Computed values

Crystal  Space group  System  Theory  Remark  Result
IrNiCuAg4  Cm, No. 8  -  MACE-MPA-0 (machine-learned potential)  -  formation energy per atom 0.28 eV atom⁻¹
Cd4SSe3 (010)  C2/m, No. 12  7.9 Å slab  HSE  -  calculated min. direct gap 0.900 eV
ZrAuIn  F-43m, No. 216  -  GGA-PBEsol  -  cell volume per atom 22.0 Å³/atom
MgCd2Zn5O8  Pm, No. 6  -  AK13  -  calculated largest gap near EF 1.438 eV; calculated highest occupied to lowest unoccupied eigenvalue gap 1.438 eV
Ru6NiAl7  R-3, No. 148  -  r²SCAN  -  DOS within ~0.4 eV of EF 0.648 states/eV per atom
InGa2AsSb2  Cm  (010) surface, 8.6 Å film  GGA-PBEsol  -  surface energy per unit area 0.50 J/m^2
Al2Si2O7 (010)  P21/c, No. 14  14.0 Å slab  HSE  -  electron affinity 2.95 eV
SiSn  P2/m, No. 10  -  r²SCAN  -  cell length a 7.392 angstrom; b-axis length 4.227 angstrom; length of lattice vector c 10.44 angstrom
SrSnS2F  P4/nmm  (100) surface, 7.8 Å film  HSE  -  electron affinity 4.01 eV
Mg4Pd3Au  R-3m, No. 166  neutral vacancy on the Mg sublattice (14-fold site), cell size N_atoms = 32  r²SCAN  -  average outward relaxation of the first-neighbor shell around the defect -0.028 angstrom; displacement d_max of the most displaced host atom 0.072 angstrom
Ca3Mg2Ga  C2/m  Cd substituting for Ga, 1 in 6  v2-sregTM  -  DOS within ~0.4 eV of EF 0.706 states/eV per atom
Ir3CoSi2 (110)  Pmc21, No. 26  6.9 Å slab  HSE  doubtful: it includes the strain energy of another functional's geometry  surface energy per unit area 2.42 J/m^2
Hf2Ru (110)  P4/mmm, No. 123  6.8 Å slab  vdW-DF3-opt1  doubtful: it includes the strain energy of another functional's geometry  surface energy per unit area 2.17 J/m^2
V6PdAl  Pm-3  -  MS-PBEl  -  DOS within ~0.4 eV of EF 1.261 states/eV per atom
TaNb2WS8  Pmm2, No. 25  O atom occupying a S lattice site (next to 1 Nb and 2 Ta), 1 out of 16  SCAN+rVV10  doubtful: it includes the strain energy of another functional's geometry  substitution energy E_sub -1.99 eV
Na2LiCoH6  P-3m1, No. 164  neutral O interstitial defect, cell size N_atoms = 60  r²SCAN  doubtful: the cell isn't fully relaxed  calculated largest gap near EF 2.295 eV; calculated highest occupied to lowest unoccupied eigenvalue gap 2.295 eV
HfAs  Cmcm, No. 63  -  optB86b-vdW  -  DOS within ~0.4 eV of EF 0.454 states/eV per atom
NaB6C  Amm2  -  GGA-PBEsol  -  bulk modulus B 191 GPa
TiV6Mo5 (010)  Cmmm, No. 65  6.5 Å slab  HSEsol  -  DOS within ~0.2 eV of EF 0.924 states/eV per atom
MnCo4Al5  P4/mmm, No. 123  -  r²SCAN  doubtful  lowest zone-center optical phonon frequency (negative if imaginary) -195.2 cm-1
PtPd3P  C2/m  -  GGA-PBEsol  -  DOS within ~0.4 eV of EF 0.481 states/eV per atom
Pb2SnSe2Te  P3m1  Bi substituting for Sn, 1 in 4  HSE  -  calculated largest gap near EF 0.333 eV; calculated highest occupied to lowest unoccupied eigenvalue gap 0.000 eV
Ba2ZnAs2  C2/c  Au substituting for Zn, 1 in 6  HSE  doubtful  total spin magnetic moment of the cell 0.500 μB; highest spin moment of any atom 0.034 μB
Pb2HgS3  C2/m  (100) surface, 6.0 Å film  HSE  -  average nearest-neighbor distance ⟨dNN⟩ 2.567 angstrom; slab thickness between the outermost nuclei 3.759 angstrom; minimum interatomic distance 2.394 angstrom
Mo4SSe3Te4  P1, No. 1  neutral vacancy on the Mo sublattice (next to 2 S, 2 Se and 2 Te), 24-atom supercell, referenced to the pure elements  r²SCAN+rVV10  -  formation enthalpy 4.35 eV
Cd5B3O9Cl  Cm  neutral O vacancy (site 2 of 5), 36-atom cell  GW (G0W0 from r²SCAN)  -  calculated largest gap near EF 3.325 eV; calculated highest occupied to lowest unoccupied eigenvalue gap 3.325 eV
Ga5AlN2As4  Cm, No. 8  -  HSE  doubtful: it includes the strain energy of another functional's geometry  formation energy per atom -0.31 eV atom⁻¹
HfTiCu3  P4/nmm, No. 129  -  HSE  doubtful: it includes the strain energy of another functional's geometry  formation energy per atom -0.10 eV atom⁻¹
Pd3TeSe3  Cm, No. 8  -  rev-vdW-DF2  -  calculated VBM–CBM gap 0.00 eV
KIn2ClBr2  I4/mmm, No. 139  Rb atom occupying a K lattice site, 1 out of 5  r²SCAN  -  median optical transition energy 5.047 eV
CsH4AlO2F4  C2/c, No. 15  neutral Al interstitial, cell size N_atoms = 24  r²SCAN  doubtful: differences from other cells or methods may come from unequal k-meshes, smearings or other settings  highest spin moment of any atom 0.071 μB
Cd4ZnHg3Se4Te4  Cm  -  MACE-MPA-0+D3(BJ) (machine-learned potential)  -  formation energy per atom -0.31 eV atom⁻¹